{"formula": "zinc blende gallium bismide", "xc": "r2SCAN+D3(BJ)", "density of states within about 0.4 eV of the Fermi level [states/eV per atom]": 0.074}
{"formula": "rock salt titanium(IV) carbide", "case": "Hf_Ti defect, 1-in-16 replacement", "xc": "DFT (PBEsol)", "density of states within about 0.4 eV of the Fermi level [states/eV per atom]": 0.159}
{"formula": "GaAlNP", "sg": "Pmm2, no. 25", "xc": "DFT (PBEsol)", "remark": "doubtful", "density of states within about 0.4 eV of the Fermi level [states/eV per atom]": 0.058}
{"formula": "Sn5GeSi4", "sg": "Cm, no. 8", "case": "neutral V_Si defect (next to 3 Ge and 1 Sn), 30 atoms per supercell", "xc": "DFT (PBEsol)", "density of states within about 0.4 eV of the Fermi level [states/eV per atom]": 0.243}
{"formula": "CdSiCTe", "sg": "P3m1, no. 156", "case": "Al_Si defect, 1-in-9 replacement", "xc": "PBE+D3(BJ)", "density of states within about 0.4 eV of the Fermi level [states/eV per atom]": 0.235}
{"formula": "Ti5AlSiC3", "sg": "R3m, no. 160", "xc": "DFT-LDA", "density of states within about 0.4 eV of the Fermi level [states/eV per atom]": 0.329}
{"formula": "NiAs-type nickel bismuthide", "xc": "DFT (PBE)", "density of states within about 0.4 eV of the Fermi level [states/eV per atom]": 0.664}
{"formula": "NaHg", "sg": "Cmcm", "case": "Cd substituting for Na (14-fold site), 25% Cd", "xc": "revPBE+D3(BJ)", "density of states within about 0.4 eV of the Fermi level [states/eV per atom]": 0.408}
{"formula": "MnP-type PdSi", "sg": "Pnma", "case": "neutral Si vacancy, 32-atom cell", "xc": "DFT (PBEsol)", "density of states within about 0.4 eV of the Fermi level [states/eV per atom]": 0.252}
{"formula": "α-zirconium monosilicide", "case": "neutral V_Si defect, 32 atoms per supercell", "xc": "r2SCAN meta-GGA", "density of states within about 0.4 eV of the Fermi level [states/eV per atom]": 0.427}
{"formula": "tin(II) tungstate", "sg": "I41md, no. 109", "xc": "DFT (PBEsol)", "density of states within about 0.4 eV of the Fermi level [states/eV per atom]": 0.421, "highest zone-centre vibration of the computed cell [cm⁻¹]": 707.4}
{"formula": "CaF2-type nickel disilicide", "case": "neutral C_i defect, 24 atoms per supercell", "xc": "DFT (PBEsol)", "density of states within about 0.4 eV of the Fermi level [states/eV per atom]": 0.275}
{"formula": "YAlSi", "sg": "Cmcm, no. 63", "case": "neutral V_Si defect, 36 atoms per supercell", "xc": "DFT (PBE)", "density of states within about 0.4 eV of the Fermi level [states/eV per atom]": 0.338}
{"formula": "NbMo2S6", "sg": "Cm, no. 8", "xc": "rev-vdW-DF2", "remark": "doubtful", "density of states within about 0.4 eV of the Fermi level [states/eV per atom]": 0.327}
{"formula": "Hf2VN3", "sg": "P-3m1, no. 164", "case": "Zr_Hf defect (site 1 of 2), 25% Zr substitution", "xc": "r2SCAN meta-GGA", "density of states within about 0.4 eV of the Fermi level [states/eV per atom]": 0.466}
{"formula": "PdNiGeSi", "sg": "Pmn21, no. 31", "xc": "revTPSS", "density of states within about 0.4 eV of the Fermi level [states/eV per atom]": 0.294}
{"formula": "MgLa2Ni2", "sg": "P4/mbm, no. 127", "xc": "DFT (PBEsol)", "density of states within about 0.4 eV of the Fermi level [states/eV per atom]": 0.729}
{"formula": "AlB2-type niobium diboride", "xc": "r2SCAN+D3(BJ)-ATM", "density of states within about 0.4 eV of the Fermi level [states/eV per atom]": 0.313}
{"formula": "AuCu3Sn4", "sg": "P2/m, no. 10", "xc": "vdW-DF", "density of states within about 0.4 eV of the Fermi level [states/eV per atom]": 0.363}
{"formula": "AlGaNAs", "sg": "P3m1", "xc": "r2SCAN meta-GGA", "density of states within about 0.4 eV of the Fermi level [states/eV per atom]": 0.103}
{"formula": "Ti3Ta2Ru5", "sg": "P2/m", "xc": "AM05+SOC", "density of states within about 0.4 eV of the Fermi level [states/eV per atom]": 0.940}
{"formula": "Hf5NbC6", "sg": "P-3m1", "case": "Sn substituting for Nb, 1 in 4", "xc": "r2SCAN+D3(BJ)", "density of states within about 0.4 eV of the Fermi level [states/eV per atom]": 0.164}
{"formula": "Heusler LiAg2Sn", "sg": "Fm-3m, no. 225", "case": "neutral V_Sn defect, 32 atoms per supercell", "xc": "DFT (PBEsol)", "remark": "doubtful", "density of states within about 0.4 eV of the Fermi level [states/eV per atom]": 0.284}
{"formula": "Hf3Ni2Si3", "sg": "Cmcm, no. 63", "xc": "DFT (PBEsol)", "density of states within about 0.4 eV of the Fermi level [states/eV per atom]": 0.502}